Simulation summary

r2SCAN on HSE06 geometries predicts that a defect pair of a Ti dopant on a Hf site and an O-site vacancy (Ti_Hf–V_O) in monoclinic HfO₂ (charge -2, spin 1, on the O site with 4 Hf at a mean 2.20 Å, about C1 symmetry, nucleus: Hf with 7 O at 2.04 to 2.27 Å, 3.37 Å from the atom with the most spin) (remark: hardly checked against measurements for such a metal; the isotropic part lacks core polarization) has an isotropic hyperfine coupling constant of ¹⁷⁷Hf of 3.09 MHz and a ¹⁷⁷Hf dipolar HFC A_dip (A∥ = A_iso + 2A_dip) of -0.18 MHz.